Computed values

When RbK₄CuSb₂ (R-3m) is calculated with r2SCAN meta-GGA (remark: without LO-TO splitting), the highest-frequency Γ mode without LO–TO splitting is 243 cm^-1.
We ran PBEsol+DMFT on RuSn₄P₄ (P1) and found that its long-time d-shell moment in the paramagnet (maximum over sites) is 0.052 Bohr magnetons and its max. d-shell μ_inst is 1.359 Bohr magnetons.